Simulation summary

We ran r2SCAN with HSE06 band edges on interstitial H in Li5La5Si4N12 [P-4b2] (growth conditions most conducive to defect formation) (remark: further charges may be stable) and found that its formation energy with Fermi level in mid gap is 0.59 eV.

We ran r2SCAN with HSE06 band edges on interstitial H in chalcopyrite CuGaS2 [I-42d] (growth conditions most conducive to defect formation) (remark: further charges may be stable) and found that its formation energy with Fermi level in mid gap is 2.05 eV.